{"compound": "surface reaction of adsorbed Si3H8 with adsorbed F, giving adsorbed SiH3SiH2SiH2 and HF, on Si-terminated C54-TiSi2(111) carrying 13.2 pre-adsorbed F per nm²", "system": "in-plane cell area 1.36 nm²", "method": "harmonic transition-state theory on r2SCAN+rVV10//rev-vdW-DF2", "remark": "the same calculation in rev-vdW-DF2 missed its lab check on clean surfaces' barriers; the surface itself rearranges; the layer rearranges into a lower form than its reference; it may split as it lands; the layer has a lower arrangement that the search missed; the barrier may be too high, as the path starts above the reactants' lowest state; the search may have missed a lower arrangement of the layer; may include a further rebuilding of the surface; the layer is metastable; may be too fast, as any rise to the separated fragments isn't counted", "log10 k_fwd (s⁻¹ per site, unit coverages) at 200 °C": -17.0, "log10 k_fwd (s⁻¹ per site, unit coverages) at 300 °C": -12.0, "log10 k_fwd (s⁻¹ per site, unit coverages) at 400 °C": -8.4}
{"compound": "interstitial C near the interface of HfO2/SiO2 on Si(001) (model 2)", "system": "0.1 Å into the amorphous SiO2 from interface 3, the second interface of SiO2 with HfO2, bonded to 2 O + 1 Si at charge +2, bonded to 1 Hf + 1 O + 1 Si at charge -1", "method": "HSE06", "remark": "one site in one model; includes a wider rearrangement of the stack; not converged with the cell's size; this method missed its lab check", "(+2/0) charge transition level above the Si VBM [eV]": 0.61, "depth of the (+2/0) transition level below the Si conduction band edge [eV]": 0.51, "defect level (+2/0) above EV of a-HfO2 [eV]": 3.36, "Ec − E(+2/0), amorphous HfO2 [eV]": 2.20, "defect level (+2/0) above EV of a-SiO2 [eV]": 4.20, "Ec − E(+2/0), amorphous SiO2 [eV]": 3.27}
{"compound": "p(2×2) asymmetric-dimer reconstruction of clean Ge(100)", "system": "Zr atom (bonded to 4 Cl, and to Ge of the surface) of intact adsorbed ZrCl4, adsorbate coverage of 0.78 per nm²", "method": "r2SCAN on r2SCAN+rVV10 geometries", "Bader charge on Zr in the ground state [e]": 2.19}
{"compound": "4H-SiC", "system": "oxygen at the carbon position complexed with germanium at the silicon position (O_C–Ge_Si), global-minimum configuration found for each charge state", "method": "DD-r2SCAN", "remark": "not checked against measurements", "V_rel (q = +1, EF = VBM) [Å³]": 3.6, "charge-state +1 relaxation volume, Fermi level pinned to the conduction band edge [Å³]": 4.1, "change in formation energy per unit tensile biaxial strain in the (001) plane for charge state +1 with the Fermi level at the valence band maximum [meV/%]": -166, "strain derivative of the defect formation energy for uniaxial stress along [100] (tensile strain positive), charge state +1, EF at the VBM, minimum over defect orientations [meV/%]": -99, "upper limit over orientations of the formation energy vs. tensile strain slope, uniaxial stress along [100], charge +1, Fermi energy at the valence band edge [meV/%]": 0}